## Cd4SSe3 (Pm), -1.6% biaxial strain in the (001) plane
revTPSS results
energy relative to the unstrained cell: 3.054 meV/atom
mean in-plane stress, positive in tension: -0.996 GPa

## PbSe2 (I4/mcm), +1.5% uniaxial strain along [100]
PET-OMAD-S (machine-learned potential) results
energy relative to the unstrained cell: 0.703 meV/atom
uniaxial stress, positive in tension: 0.538 GPa

## ilmenite-type MgGeO3 (R-3), -1% uniaxial strain along [0001]
AM05 results
energy relative to the unstrained cell: 0.937 meV/atom
uniaxial stress, positive in tension: -2.664 GPa

## Sc<sub>2</sub>InGaN<sub>4</sub> (R3m, no. 160), +1.6% strain applied along the [0001] axis
DFT (PBEsol) results
energy relative to the unstrained cell: 3.093 meV/atom
uniaxial stress, positive in tension: 5.930 GPa

## FeRu3Ga12 (Amm2), +1.2% biaxial strain in the (001) plane
PET-MAD-S 1.6 (machine-learned potential) results
energy relative to the unstrained cell: 3.080 meV/atom
mean in-plane stress, positive in tension: 2.376 GPa

## GeSbSe<sub>3</sub> (R-3, no. 148), +1% strain applied along the [1-100] axis
r2SCAN+D3(BJ) results
energy relative to the unstrained cell: 0.500 meV/atom
uniaxial stress, positive in tension: 0.592 GPa

## TiGaSi (Cmcm), -0.8% uniaxial strain along [010]
CHGNet 0.3.0 (machine-learned potential) results
energy relative to the unstrained cell: 0.200 meV/atom
uniaxial stress, positive in tension: -0.537 GPa

## TlSbTeO<sub>6</sub> (P312, no. 149), (0001) in-plane biaxial strain of +1%
DFT (PBEsol) results
energy relative to the unstrained cell: 2.325 meV/atom
mean in-plane stress, positive in tension: 2.226 GPa

## KCuCl<sub>2</sub> (I-42d, no. 122), (001) in-plane biaxial strain of +1.5%
DFT (r2SCAN) results
energy relative to the unstrained cell: 1.830 meV/atom
mean in-plane stress, positive in tension: 0.808 GPa

## cubic MgO<sub>2</sub>, -1.5% strain applied along the [001] axis
AM05 results
energy relative to the unstrained cell: 1.629 meV/atom
uniaxial stress, positive in tension: -3.386 GPa

## ordered CaS<sub>0.5</sub>Se<sub>0.5</sub> (R-3m, no. 166), (0001) in-plane biaxial strain of +1.5%
PET-OMAD-S (machine-learned potential) results
energy relative to the unstrained cell: 3.264 meV/atom
mean in-plane stress, positive in tension: 1.445 GPa

## Al<sub>2</sub>In<sub>2</sub>PAs<sub>3</sub> (C2/m, no. 12), (001) in-plane biaxial strain of +1.2%
CHGNet 0.3.0 (machine-learned potential) results
energy relative to the unstrained cell: 2.168 meV/atom
mean in-plane stress, positive in tension: 1.289 GPa

## SnPtS<sub>4</sub> (P-3m1, no. 164), +3% strain applied along the [1-100] axis
PET-OMat-S+D3(BJ) (machine-learned potential) results
energy relative to the unstrained cell: 7.176 meV/atom
uniaxial stress, positive in tension: 3.876 GPa

## MgPb3SnS5 (R3m), -3.6% uniaxial strain along [0001], other dimensions held
DFT (LDA) results
energy relative to the unstrained cell: 9.687 meV/atom
uniaxial stress, positive in tension: -3.824 GPa

## Pd2CuSn (I4/mmm), -3% biaxial strain in the (010) plane
DFT (PBEsol) results
remark: doubtful
energy relative to the unstrained cell: 12.23 meV/atom

## MgSc<sub>2</sub>GeO<sub>6</sub> (P-3m1, no. 164), (0001) in-plane biaxial strain of +0.8%
SevenNet-l3i5 (machine-learned potential) results
energy relative to the unstrained cell: 1.085 meV/atom
mean in-plane stress, positive in tension: 1.707 GPa